{"formula": "tetragonal Cu2AgAsTe4", "sg": "I-42m, #121", "xc": "r²SCAN", "density [g/cm³]": 6.08, "energy above competing phases [meV/atom]": 16, "cohesive energy [eV/atom]": 2.88, "states at Fermi level [per eV per atom]": 0.16}
{"formula": "trigonal Hg3AsSCl", "sg": "P3m1, #156", "xc": "r2SCAN+rVV10", "density [g/cm³]": 7.10, "energy above competing phases [meV/atom]": 81, "cohesive energy [eV/atom]": 1.87}